Computed values

wurtzite aluminum nitride, Zr on the Al site neighboring Hf on the Al site, charge 0, spin 1, about Cs symmetry, nucleus: Al with 4 N at 1.87 to 1.92 Å, 4.67 Å from the atom with the most spin
functional: HSE06
remark: the ground state is unsure; the isotropic part lacks core polarization
²⁷Al Fermi contact coupling A_iso: 8.82 MHz
²⁷Al anisotropic hyperfine constant b (A∥ = a + 2b): 0.47 MHz